ordered MoS0.5SeTe0.5, selenium-site phosphorus (site 2 of 2) in a sheet, 1 in every 12 substituted; HISS (remark: doubtful); computed largest spacing between adjacent energy levels near the Fermi level: 0.911 eV
HfZr2SnS8 [P3m1], Cl substituting for S (site 1 of 8), 1 in 24; HSE06+D3(BJ); computed largest spacing between adjacent energy levels near the Fermi level: 1.440 eV; computed ε(lowest unoccupied) − ε(highest occupied): 0.000 eV
KSnF3 [P21/m, no. 11]; AK13; computed largest spacing between adjacent energy levels near the Fermi level: 4.743 eV; computed ε(lowest unoccupied) − ε(highest occupied): 4.743 eV
ordered CdS0.625Se0.125Te0.25 [Pmm2, no. 25], cadmium-site manganese (site 1 of 6), 1 in every 16 substituted; DD-RSH-CAM; computed largest spacing between adjacent energy levels near the Fermi level: 1.679 eV; computed ε(lowest unoccupied) − ε(highest occupied): 1.679 eV; cell spin magnetic moment: 5 μ_B; maximum spin magnetic moment on a single atom: 4.602 μ_B